Computed values

Rb2CuVTe2Se2 (space group Fdd2, no. 43)
functional: r2SCAN+rVV10
net magnetization: 0.0 μ_B/atom

Pd13Ge2 (space group P-1, no. 2)
functional: r2SCAN
net magnetization: 0.0 μ_B/atom

KPtGaSe4 (space group Pnma, no. 62)
functional: r2SCAN+rVV10
D_calc: 5.38 g/cm^3
formation energy with respect to competing phases: 130 meV/atom
cohesive energy Ec: 3.69 eV atom⁻¹

Zr6GeBiN2 (space group Pmmn, no. 59)
functional: PBEsol
bulk modulus K: 147 GPa

NiSi2 (space group Fm-3m, no. 225), (111) slab, without spin polarization
functional: PBEsol
surface energy per unit area: 1.2 J/m2

GeS2 (space group Ibam, no. 72)
functional: HSE06+D3
net magnetization: 0.0 μ_B/atom

ordered Cs0.5Li0.5Sn (space group Fd-3m, no. 227)
functional: r2SCAN+rVV10
enthalpy of formation: -0.4 eV atom⁻¹

Cr2Al (space group I4/mmm, no. 139), (001) slab
functional: r2SCAN
surface energy per unit area: 2.0 J/m2